adsorbed CHOH on the iridium (211) surface already bearing 1.6 methylcyclopentadienyl groups per square nanometer (simulation cell of 1.82 nm² in the surface plane) was studied in rev-vdW-DF2, where its shortest bond from adsorbate C to surface Ir equals 2.08 Å, its C-H bond length within the adsorbate equals 1.10 Å, its C-O bond length within the adsorbate equals 1.37 Å and its O-H bond length within the adsorbate equals 0.99 Å.